Calculations on cubic CaCo3Rh4O12 (space group Im-3, No. 204) with r²SCAN+U yield a Co–O nearest-neighbor distance of 1.86 angstrom, a Rh–O nearest-neighbor distance of 2.00 angstrom and a Ca–O nearest-neighbor distance of 2.66 angstrom. Calculations on Hf2FePt (space group P4/mmm) with r²SCAN yield a Hf–Fe nearest-neighbor distance of 2.77 angstrom and a Hf–Pt nearest-neighbor distance of 2.85 angstrom. With r²SCAN, we obtain for tetragonal YPtAl3 (space group I4mm, No. 107) a Pt–Al nearest-neighbor distance of 2.40 angstrom and an Y–Al nearest-neighbor distance of 3.13 angstrom. With r²SCAN, we obtain for orthorhombic Sc5TiCo6 (space group Cmmm, No. 65) a Ti–Co nearest-neighbor distance of 2.61 angstrom and a Sc–Co nearest-neighbor distance of 2.65 angstrom. Calculations on monoclinic NiTiSnSe3 (space group P21/m, No. 11) with r²SCAN+rVV10 yield a Ni–Se nearest-neighbor distance of 2.35 angstrom, a Ti–Se nearest-neighbor distance of 2.50 angstrom and a Ni–Sn nearest-neighbor distance of 2.78 angstrom. Calculations on tetragonal La3Cu2In (space group P4/mmm, No. 123) with r²SCAN yield a La–Cu nearest-neighbor distance of 3.14 angstrom and a La–In nearest-neighbor distance of 3.43 angstrom. With r²SCAN, we obtain for monoclinic Zr2IrZn (space group P21/m, No. 11) a Zr–Ir nearest-neighbor distance of 2.68 angstrom and an Ir–Zn nearest-neighbor distance of 2.76 angstrom. With r²SCAN, we obtain for tetragonal CsAgH2 (space group I-42d, No. 122) an Ag–H nearest-neighbor distance of 1.86 angstrom and a Cs–H nearest-neighbor distance of 3.45 angstrom.